According to r2SCAN, interstitial manganese atom at a 90° Shockley partial dislocation in elemental silicon (Fd-3m) (Burgers vector 1/6⟨112⟩, line along ⟨110⟩, glide plane (111), core structure: glide set, with the double-period reconstruction, one defect per 15.4 Å of line) has a nearest-neighbour distance of Mn in the bulk, charge state +1 of 2.42 Å, a q_Löwdin(Mn), bulk, defect charge +1 of 0.80 e and a Hirshfeld-projected atomic moment of manganese in the bulk for defect charge +1 of 3.27 Bohr magnetons.